Calculated properties

| Compound | Symmetry | Functional | min. optical phonon freq. at Γ (imag. as negative) [1/cm] |
|---|---|---|---|
| HgZn3Te4 | Cm | MACE-MPA-0 (machine-learned potential) | 27.66 |